LDA gives Ba₃Sr₃Sn₂Te₈ (space group No. 6) (remark: doubtful: it includes the strain energy of another functional's geometry) a formation energy per atom of -1.41 eV/atom. SG4 gives Cu₂ZnIn₂Se₂S₃ (space group No. 8) (remark: doubtful: it includes the strain energy of another functional's geometry) a formation energy per atom of -0.45 eV/atom. r2SCAN gives Al5GaN2P3As (space group Cm) a formation energy per atom of -0.71 eV/atom. r2SCAN gives CuInTeS (space group No. 1) a formation energy per atom of -0.45 eV/atom.